B_Ge near the GeO2/Ge(001) interface, at a depth of 3.6 Å in the Ge from interface 1 / TASK (remark: one site in one model; shallow levels aren't counted) / q for all E_F within the Ge band gap -1 e
V_O near the Al2O3/Ge(001) interface, within the amorphous Al2O3 layer, 6.0 Å from its boundary with the upper (001) face of Ge (interface 1), bonded neighbors of the site: 3 Al / DFT-HSE06 (remark: one site in one model; shallow levels aren't counted; includes a wider rearrangement of the stack; a lower structure may be missing) / q for all E_F within the Ge band gap 2 e
H interstitial close to the Ge(001)/HfO2 interface, depth 3.9 Å in Ge at interface 1 (top (001) Ge face against HfO2), bonded to 1 Ge in charge state +1 and to 1 Ge in charge state -1 / TASK (remark: one site in one model; shallow levels aren't counted; includes a wider rearrangement of the stack; its depth differs with its charge) / q for all E_F within the Ge band gap 1 e